First-principles data

[HSE06] Si2CN4 (space group Aea2), rhodium at the carbon position (Rh_C): distance between Rh and its nearest neighbor N in the -2 charge state = 1.76 Å, off-center distance of the Rh dopant, charge state -2 = 1.24 Å, distance between Rh and its nearest neighbor N in the -3 charge state = 1.82 Å, off-center distance of the Rh dopant, charge state -3 = 1.28 Å